{"compound": "gas-phase dissociation Hf(OMe)4(PMe3) → Hf(OMe)4 + PMe3", "method": "r²SCAN-D4//ωB97X-D3(BJ)", "remark": "not checked against measurements", "energy required to break the bond at T = 0 K [eV]": 0.52}
{"compound": "the gas-phase dissociation Hf(vinyl)(NMe2)3 → Hf(vinyl)(NMe2)2 + NMe2", "method": "PBE0-D3(BJ)//ωB97X-D3(BJ)", "remark": "not checked against measurements", "energy required to break the bond at T = 0 K [eV]": 4.01}
{"compound": "gas-phase dissociation Hf(OMe)4(NMe3) → Hf(OMe)3(NMe3) + OCH3", "method": "B2GP-PLYP-D3(BJ)//ωB97X-D3(BJ)", "remark": "not checked against measurements", "energy required to break the bond at T = 0 K [eV]": 5.25}
{"compound": "the gas-phase dissociation SeMe(NiPr2) → Se(NiPr2) + CH3", "method": "r²SCAN-D4//ωB97X-D3(BJ)", "remark": "not checked against measurements", "energy required to break the bond at T = 0 K [eV]": 1.86}
{"compound": "gas-phase dissociation GaMe(NEt2) → GaMe + NEt2", "method": "CCSD(T)//ωB97X-D3(BJ)", "remark": "not checked against measurements", "energy required to break the bond at T = 0 K [eV]": 1.59}
{"compound": "gas-phase dissociation Ge(OH)(iPr-amd) → Ge(iPr-amd) + OH", "system": "iPr-amd: N,N'-diisopropylacetamidinato", "method": "ωB97M-V//ωB97X-D3(BJ)", "remark": "not checked against measurements", "energy required to break the bond at T = 0 K [eV]": 4.15}
{"compound": "gas-phase dissociation MgCp(OtBu) → MgCp + OtBu", "method": "B2GP-PLYP-D3(BJ)//ωB97X-D3(BJ)", "remark": "not checked against measurements", "energy required to break the bond at T = 0 K [eV]": 4.22}
{"compound": "gas-phase dissociation YH(NMe2)2 → YH(NMe2) + NMe2", "method": "ωB97M-V//ωB97X-D3(BJ)", "remark": "not checked against measurements", "energy required to break the bond at T = 0 K [eV]": 3.73}
{"compound": "gas-phase dissociation LaH(iPr)2 → LaH(iPr) + iPr", "method": "r²SCAN-D4//ωB97X-D3(BJ)", "remark": "not checked against measurements", "energy required to break the bond at T = 0 K [eV]": 2.30}
{"compound": "gas-phase dissociation P(NH2)(OtBu)2 → P(NH2)(OtBu) + OtBu", "method": "PBE0-D3(BJ)//ωB97X-D3(BJ)", "remark": "not checked against measurements", "energy required to break the bond at T = 0 K [eV]": 3.66}
{"compound": "gas-phase dissociation VEt4 → VEt3 + C2H5", "method": "ωB97M-V//ωB97X-D3(BJ)", "remark": "not checked against measurements", "energy required to break the bond at T = 0 K [eV]": 1.91}
{"compound": "gas-phase dissociation Ga(NH2)(NHtBu)2 → Ga(NH2)(NHtBu) + NHtBu", "method": "r²SCAN-D4//ωB97X-D3(BJ)", "remark": "not checked against measurements", "energy required to break the bond at T = 0 K [eV]": 3.28}